DFT results

low-density non-crystalline InGaZnO4 (mass density 4.75 g/cm³), O atom (neighbours Ga at 1.82 Å (which has 3 O), Zn at 1.96 Å (4 O), In at 2.06 Å (4 O); 2.75 Å from the defect) at an O vacancy holding one H (charge 0; as H on metal; the missing O was bonded to 2 In and 1 Ga; nearest metals Ga at 1.8 Å, In at 2.2 Å, In at 2.4 Å, Ga at 3.3 Å and Zn at 3.3 Å) / HSE06 on r2SCAN geometries (remark: not checked against measurements; a learned potential made the glass; it may ionize in a larger cell; this form is never the stable one in HSE06) / ¹⁷O Fermi contact term: -71.1 MHz / ¹⁷O hyperfine tensor eigenvalue closest to zero: -64.8 MHz / ¹⁷O hyperfine principal value (intermediate in magnitude): -65.0 MHz / principal value of A(¹⁷O) with the largest magnitude: -83.5 MHz
a-SiO2 with 4.1 OH/nm², etch step (*O)SiF3 + HF(g) + H2O(g) → *OH + H2O(g) + SiF4(g) (HF breaking the last Si-O back bond, with H2O as the proton's relay; once the site has reacted with 2 HF), Si site with initial d(Si–F) = 1.57, 1.57, 1.57 Å and d(Si–O) = 1.59 Å, 1.45 nm² supercell / ωB97M-V//r2SCAN+rVV10 (remark: not checked against measurements; one patch of a glass that a learned potential made; one site of one small amorphous model; the surface is metastable, as it has a lower form) / initial-state coadsorption energy E_coads for both molecules (negative values indicate binding): -1.34 eV / energy change of reaction, separated reactants to products after desorption: -0.04 eV / energy of the separated products relative to the separated reactants, at the most favourable site found: -0.11 eV / reaction energy from the separated reactants to the adsorbed products, before desorption: -0.99 eV / desorption energy of the two gaseous products together: 0.95 eV